{"formula": "monoclinic BeCd3Te3S", "sg": "Cm, no. 8", "xc": "PBEsol", "remark": "without LO-TO splitting", "highest optical phonon frequency at Γ [cm^-1]": 513}
{"formula": "Ta2V2WMo", "sg": "P4mm", "xc": "PBEsol", "remark": "without LO-TO splitting", "highest optical phonon frequency at Γ [cm^-1]": 288}
{"formula": "tetragonal Ba2Mg2P2O", "sg": "I4/mmm, no. 139", "xc": "MACE-MPA-0 (machine-learned potential)", "remark": "without LO-TO splitting", "highest optical phonon frequency at Γ [cm^-1]": 274}
{"formula": "Ir3Cu", "sg": "P4/mmm", "xc": "BEEF-vdW", "remark": "without LO-TO splitting", "highest optical phonon frequency at Γ [cm^-1]": 224}
{"formula": "tetragonal LaPdIrGe2", "sg": "I-4m2, no. 119", "xc": "SevenNet-0 (machine-learned potential)", "remark": "without LO-TO splitting", "highest optical phonon frequency at Γ [cm^-1]": 207}
{"formula": "rhombohedral Pb2Se3", "sg": "R-3m, no. 166", "xc": "LDA", "remark": "without LO-TO splitting", "highest optical phonon frequency at Γ [cm^-1]": 158}
{"formula": "trigonal Ti3VC2Sn2", "sg": "P3m1, no. 156", "xc": "PBEsol", "remark": "without LO-TO splitting", "highest optical phonon frequency at Γ [cm^-1]": 657}
{"formula": "orthorhombic Ba4BiAsO8", "sg": "Cmmm, no. 65", "case": "uniaxial strain ∥ [100]: -1.5%", "xc": "PBEsol", "remark": "without LO-TO splitting", "highest optical phonon frequency at Γ [cm^-1]": 665}
{"formula": "orthorhombic ordered GaAs0.25Sb0.75", "sg": "Pmm2, no. 25", "xc": "r2SCAN", "remark": "without LO-TO splitting", "highest optical phonon frequency at Γ [cm^-1]": 245}
{"formula": "tetragonal Al3P2As", "sg": "P-4m2, no. 115", "xc": "PET-OMat-S+D3(BJ) (machine-learned potential)", "remark": "without LO-TO splitting", "highest optical phonon frequency at Γ [cm^-1]": 476}
{"formula": "rhombohedral PtCu3", "sg": "R-3m, no. 166", "xc": "EAM (force field)", "remark": "without LO-TO splitting", "highest optical phonon frequency at Γ [cm^-1]": 266}
{"formula": "tetragonal Ta3Ti3N4", "sg": "P4mm, no. 99", "xc": "PET-OMat-S (machine-learned potential)", "remark": "without LO-TO splitting", "highest optical phonon frequency at Γ [cm^-1]": 573}
{"formula": "rhombohedral Ca2PBr", "sg": "R-3m, no. 166", "xc": "PET-OMAD-S (machine-learned potential)", "remark": "without LO-TO splitting", "highest optical phonon frequency at Γ [cm^-1]": 263}
{"formula": "CaCu4In", "sg": "F-43m", "xc": "r2SCAN", "remark": "without LO-TO splitting", "highest optical phonon frequency at Γ [cm^-1]": 249}
{"formula": "hexagonal InGaO3", "case": "under +0.75% shear between [0001] and [11-20]", "xc": "PBEsol", "remark": "without LO-TO splitting", "highest optical phonon frequency at Γ [cm^-1]": 650}
{"formula": "monoclinic SnGe5S2Te4", "sg": "Cm, no. 8", "xc": "PBEsol", "remark": "without LO-TO splitting", "highest optical phonon frequency at Γ [cm^-1]": 202}
{"formula": "AuAs", "sg": "P21/m", "xc": "PBEsol", "remark": "without LO-TO splitting", "highest optical phonon frequency at Γ [cm^-1]": 172}
{"formula": "hexagonal NaCdP", "sg": "P6_3/mmc, no. 194", "xc": "PBEsol+D3(BJ)", "remark": "doubtful: it relaxed to a cell whose proportions differ from the given one's by over 8%; without LO-TO splitting", "highest optical phonon frequency at Γ [cm^-1]": 300}
{"formula": "tetragonal CdNbNi2", "sg": "P4/mmm, no. 123", "case": "in the CdNbPt2 lattice", "xc": "HSE06", "remark": "without LO-TO splitting", "highest optical phonon frequency at Γ [cm^-1]": 199}
{"formula": "GaB3Sb2As2", "sg": "Cm", "case": "-2% uniaxial strain along [010]", "xc": "r2SCAN", "remark": "doubtful: differences from other cells or methods may come from unequal k-meshes, smearings or other settings; without LO-TO splitting", "highest optical phonon frequency at Γ [cm^-1]": 620}
{"formula": "Ti2MoGe2Si4", "sg": "C222", "xc": "PBEsol", "remark": "without LO-TO splitting", "highest optical phonon frequency at Γ [cm^-1]": 406}
{"formula": "tetragonal Ti2IrSi3", "sg": "P4/mmm, no. 123", "xc": "PBEsol", "remark": "without LO-TO splitting", "highest optical phonon frequency at Γ [cm^-1]": 419}
{"formula": "TaWNb2C4", "sg": "Pmm2", "xc": "PET-OMat-S (machine-learned potential)", "remark": "without LO-TO splitting", "highest optical phonon frequency at Γ [cm^-1]": 695}
{"formula": "cubic ordered Hg0.25Zn0.75Te", "sg": "P-43m, no. 215", "xc": "LDA", "remark": "without LO-TO splitting", "highest optical phonon frequency at Γ [cm^-1]": 186}